Q: What does HSE06 (partly with r2SCAN force constants) + T-matrix and Boltzmann transport give for Be on Si's site in 3C-SiC (F-43m) (charge -1, 1 unpaired electron, no free-carrier scattering, 1e20 defects/cm³) (remark: the same calculation in r2SCAN missed its lab check on dopants that give free carriers; leaves out scattering by the defect's spin or reorientation; may not be converged in the phonon mesh; from a small supercell, whose images affect the defect strongly)?
A: The lattice thermal conductivity at 300 K (with only the defect's mass change) is 442 W/(m K).

Task: estimate the RPBE + harmonic transition-state theory on rescaled rev-vdW-DF2 geometries and vibrations result for outward diffusion of H at the Si-terminated MnP-type RhSi(011) surface (axes b < a < c, 1.3 H atoms/nm², from its most stable site 2.15 to 4.3 Å deep to that up to 2.15 Å deep, no tunneling) (remark: not checked against measurements).
Answer: log10 of the rate constant in s⁻¹ (200 °C) 8.6, log10 of the rate constant in s⁻¹ (300 °C) 9.4 and log10 of the rate constant in s⁻¹ (400 °C) 9.9

Q: What does transition-state theory on rev-vdW-DF2//r2SCAN+rVV10 give for the reaction OH* + CF3COOH → O2CCF3* + H2O on methylated a-SiO2 representing SiOCH, with surface densities of 2.8 nm⁻² for Si-CH3 and 1.4 nm⁻² for OH (1.45 nm² cell, gas at 10 Pa) (remark: not checked against measurements; one patch of a glass that a learned potential made; the slab may have a lower form)?
A: The Arrhenius activation energy of desorption of the gaseous product (250 °C) is 0.22 eV and the log10 of the rate constant of desorption of the gaseous product in s⁻¹ (250 °C) is 12.7.

Q: What does rev-vdW-DF2 give for the reaction CCHCHCHC* → CCHCHCC* + H* on Al/Ni-terminated NiAl(110) (remark: a much lower path may exist)?
A: The C-H distance in the transition state (breaking bond) is 1.57 Å, the magnitude of the transition state's imaginary frequency (rigid slab) is 901 cm-1, the net Bader charge on the adsorbate in the transition state is -2.69 e and the zero-point correction to the forward barrier is -0.19 eV.

Task: estimate the rev-vdW-DF2 result for cyclo[CH(SiH3)CHCHCHCH] adsorbed on the Ni-terminated (100) surface of δ-Ni2Si (lattice axes b < a < c) (remark: this method missed its lab check).
Answer: adsorption energy (negative if bound) -3.08 eV and formation energy (against SiH4(g), CH4(g) and H2(g)) 2.91 eV

Q: What does transition-state theory with Eckart tunneling on ωB97M-V//ωB97X-D3(BJ) give for the reaction BBr3(g) + SiH4(g) → BBr2SiH3(g) + HBr(g) (remark: not checked against measurements)?
A: The log10 of the reaction probability per collision (100 °C, high-pressure limit) is -25.4, the log10 of the reaction probability per collision (200 °C, high-pressure limit) is -20.7, the log10 of the reaction probability per collision (300 °C, high-pressure limit) is -17.7 and the log10 of the reaction probability per collision (400 °C, high-pressure limit) is -15.5.

Task: estimate the ωB97X-D3(BJ) result for gaseous Si(nBu)Cl3⁻ (doublet, anion of: butyltrichlorosilane).
Answer: Hirshfeld charge on the Si atom 0.17 e, Hirshfeld charge on the butyl ligand -0.23 e, least positive Hirshfeld charge on one Cl atom -0.35 e, most positive Hirshfeld charge on one Cl atom -0.24 e, Hirshfeld spin population on the Si atom 0.55 and Hirshfeld spin population on the butyl ligand 0.05

Q: What does DFT (r2SCAN) give for an In atom (with a share of the trapped electrons; neighbours O at 2.02, 2.03 and 2.12 Å; nearest metal Ga at 2.80 Å; 1.83 Å from the defect) at an O vacancy (charge 0; the missing O was bonded to 2 In and 1 Ga; nearest metals In at 1.7 Å, Ga at 1.7 Å, In at 1.8 Å, Zn at 3.4 Å and In at 3.8 Å) in amorphous InGaZnO4 with a low mass density of 4.75 g cm⁻³ (remark: a learned potential made the glass)?
A: The gain of s electrons in the atom's sphere (relative to the same atom without the defect) is 0.05.

Task: estimate the r2SCAN+rVV10//rev-vdW-DF2 result for the reaction Ru(dmbd)(CO)3* → Ru(CO)3* + dmbd* on Al-terminated RuAl(100) (dmbd: 2,3-dimethylbutadiene) (remark: the same calculation in rev-vdW-DF2 missed its lab check; DFT didn't follow the whole path).
Answer: activation barrier from the adsorbed reactant 0.41 eV and energy of the transition state relative to the gas-phase reactant -0.82 eV

Task: estimate the rev-vdW-DF2 result for subsurface interstitial O under the Si-terminated CoSi2(111) surface (the most weakly bound atom of an adsorbed layer of 4.0 O atoms/nm² (2 per cell), with the others left on the surface, most stable site up to 2.58 Å deep).
Answer: largest displacement of a host atom (in the cell, from all its O atoms together) 0.73 Å and strain energy of the host lattice (in the cell, from all its O atoms together) 2.18 eV

Q: What does ωB97M-V//PBE0-D3(BJ) give for the gas-phase reaction SiCl3(OtBu) → SiCl2(OtBu) + Cl?
A: The bond dissociation enthalpy at 298 K is 476.3 kJ/mol, the Gibbs energy of reaction at 298 K and 1 bar is 433 kJ/mol, the Gibbs energy of reaction at 500 K and 1 bar is 403 kJ/mol and the Gibbs energy of reaction at 700 K and 1 bar is 374 kJ/mol.

Q: What does PBE0-D3(BJ) give for the gas-phase reaction Se(NEt2)2 → Se(NEt2) + NEt2?
A: The Se-N distance to the leaving ligand in the reactant is 1.853 Å, the total Wiberg-Mayer bond order to the leaving ligand is 0.90, the relaxed force constant of the bond that breaks is 245 N/m, the Bader charge on the leaving ligand in the reactant is -0.35 e and the electronic dissociation energy to unrelaxed fragments is 203 kJ/mol.